Computed values

r²SCAN+rVV10 run on Hg3ZnF4 (R-3, rhombohedral) finished: formation energy = -1.49 eV per atom
r²SCAN run on ScHfSn (P4/nmm, tetragonal) finished: formation energy = -0.56 eV per atom